a-HfO2 (6.7 OH/nm²), reaction [C6H4N3]* + HfCp(NMe2)3 → NMe2* + [C6H4N3]Hf(C5H5)(NMe2)2* (HfCp(NMe2)3 = (cyclopentadienyl)tris(dimethylamido)hafnium) at a full inhibitor layer of benzotriazole (bound by benzotriazole + OH* → C6H4N3* + H2O; 4.2 per nm²), supercell area of 1.19 nm² by HSE06-D3(BJ)//r²SCAN+rVV10 (remark: not checked against measurements; a product has no bond to the surface, and might desorb; one patch of a glass that a learned potential made) -> reaction energy with the products still adsorbed, referenced to the separated reactants -0.73 eV